[DFT (r2SCAN)] NaScIn2Cl6 in R3, No. 146: lowest Γ-point phonon frequency excluding acoustic modes (imaginary reported as negative) = 21.65 cm-1, relative permittivity εr (electronic contribution, averaged over directions) = 3.633, static refractive index n(0) averaged over directions = 1.906, Δn (ne − no) = -0.015
[PET-MAD-S 1.6 (machine-learned potential)] SrMg2H6 in P-31m, No. 162, under biaxial strain of -2.25% in the (11-20) plane: lowest Γ-point phonon frequency excluding acoustic modes (imaginary reported as negative) = 19.27 cm-1
[rVV10] Al2Te5 in Cmc21, No. 36, under biaxial strain of +2% in the (001) plane: lowest Γ-point phonon frequency excluding acoustic modes (imaginary reported as negative) = 18.71 cm-1
[PET-OMat-S (machine-learned potential)] Na4H2O2BrCl in Pm, No. 6, uniaxial strain ε = -1% along [010]: lowest Γ-point phonon frequency excluding acoustic modes (imaginary reported as negative) = 68.16 cm-1
[DFT (PBEsol)] MgAu2Sn in P4/mmm: lowest Γ-point phonon frequency excluding acoustic modes (imaginary reported as negative) = 28.14 cm-1
[HSE06+D3] SiF4 in I-43m, No. 217, at p = 8 GPa: lowest Γ-point phonon frequency excluding acoustic modes (imaginary reported as negative) = 226.8 cm-1
[DFT (PBEsol)] BiSbO4 in I41/a, No. 88, fixed BiVO4 cell: lowest Γ-point phonon frequency excluding acoustic modes (imaginary reported as negative) = -29.21 cm-1
[DFT (LDA)] CaB2C2 in Pnnm, No. 58: lowest Γ-point phonon frequency excluding acoustic modes (imaginary reported as negative) = 132.1 cm-1
[PET-OMat-S (machine-learned potential)] Sc2S in P4/nmm, No. 129, +1.5% (100) biaxial strain, out-of-plane dimension fixed: lowest Γ-point phonon frequency excluding acoustic modes (imaginary reported as negative) = 88.24 cm-1
[DFT (r2SCAN)] HfCrAg in P4/nmm, No. 129: lowest Γ-point phonon frequency excluding acoustic modes (imaginary reported as negative) = 49.46 cm-1
[hybrid DFT (HSE06)] Sn7C in Pm, No. 6: lowest Γ-point phonon frequency excluding acoustic modes (imaginary reported as negative) = 26.49 cm-1
[DFT (PBEsol)] HfIr in Pmma, No. 51: lowest Γ-point phonon frequency excluding acoustic modes (imaginary reported as negative) = 45.75 cm-1
[DFT (PBEsol)] AgNa2LaI6 in R3, No. 146: lowest Γ-point phonon frequency excluding acoustic modes (imaginary reported as negative) = 30.32 cm-1, relative permittivity εr (electronic contribution, averaged over directions) = 4.546, static refractive index n(0) averaged over directions = 2.132, Δn (ne − no) = 0.033
[PET-OMat-S (machine-learned potential)] AgNiZn2 in P4/mmm, No. 123: lowest Γ-point phonon frequency excluding acoustic modes (imaginary reported as negative) = 108.9 cm-1
[CHGNet 0.3.0 (machine-learned potential)] Sr2PdCu in R3m, No. 160, -3% (11-20) biaxial strain, out-of-plane dimension fixed: lowest Γ-point phonon frequency excluding acoustic modes (imaginary reported as negative) = 48.89 cm-1
[DFT (r2SCAN)] Nb5Ga in P2/m, +1.5% uniaxial strain along [100], other dimensions held: lowest Γ-point phonon frequency excluding acoustic modes (imaginary reported as negative) = 95.38 cm-1
[DFT (PBEsol)] Mn3FeAl4 in P4/mmm, No. 123, +3% (110) biaxial strain, out-of-plane dimension fixed: lowest Γ-point phonon frequency excluding acoustic modes (imaginary reported as negative) = 110.8 cm-1
[vdW-DF3-opt1] TaO in R-3m: lowest Γ-point phonon frequency excluding acoustic modes (imaginary reported as negative) = 178.5 cm-1
[hybrid DFT (HSE06)] BaCuAs in P-6m2, No. 187, fixed BaPdAs cell: lowest Γ-point phonon frequency excluding acoustic modes (imaginary reported as negative) = 88.19 cm-1
[PET-OMat-S (machine-learned potential)] Y3ZnAl3Si2 in P-62m, No. 189: lowest Γ-point phonon frequency excluding acoustic modes (imaginary reported as negative) = 111.6 cm-1
[DFT (r2SCAN)] Cu2MnSiSe2Te2 in Fmm2, No. 42: lowest Γ-point phonon frequency excluding acoustic modes (imaginary reported as negative) = 48.54 cm-1
[DFT (r2SCAN)] CoNiZn2 in P4/mmm, No. 123: lowest Γ-point phonon frequency excluding acoustic modes (imaginary reported as negative) = 92.96 cm-1
[PET-OMat-S (machine-learned potential)] MoIr5 in Cmmm, No. 65: lowest Γ-point phonon frequency excluding acoustic modes (imaginary reported as negative) = 96.28 cm-1
[optB88-vdW] Ag2HOCl in P4mm: lowest Γ-point phonon frequency excluding acoustic modes (imaginary reported as negative) = 35.90 cm-1